DFT results

* Cu3PS3 (space group R3c): PET-OMat-S (machine-learned potential) volume per atom 17.7 A^3/atom
* orthorhombic-I hafnium oxide (space group Pbca): MACE-MPA-0 (machine-learned potential) formation energy from the elements -3.73 eV/atom [measured: HfO2 (phase not stated): formation enthalpy -273.6 kcal/mol (298.15 K, combustion calorimetry)]